{"formula": "3R-NbSe₂", "sg": "R3m", "case": "biaxially strained by +0.5% in the (0001) plane", "xc": "BEEF-vdW", "remark": "without LO-TO splitting", "highest Γ-point phonon frequency [cm⁻¹]": 270}
{"formula": "SiSSe", "sg": "Ima2", "case": "biaxially strained by +2% in the (010) plane", "xc": "r2SCAN+D3(BJ)", "remark": "without LO-TO splitting", "highest Γ-point phonon frequency [cm⁻¹]": 576}
{"formula": "AlGa₃P₃N", "sg": "Pmm2", "xc": "HSE06 hybrid DFT", "remark": "without LO-TO splitting", "highest Γ-point phonon frequency [cm⁻¹]": 546}
{"formula": "Zn₂HgSeTe₂", "sg": "Imm2", "xc": "Stillinger-Weber (force field)", "remark": "without LO-TO splitting", "highest Γ-point phonon frequency [cm⁻¹]": 304}